Calculated properties

Calculations on the (1 0 0) facet of microcline (AlKSi3O8) with DFT-r2SCAN yield a surface energy of 1.09 J/m2.